Simulation summary

atomic nitrogen adsorbed on the clean (111) facet of Au, coverage 0.86 per nm² by RPBE (remark: the real surface's reconstruction is left out) → shortest adsorbate–surface N–Au distance 2.06 Å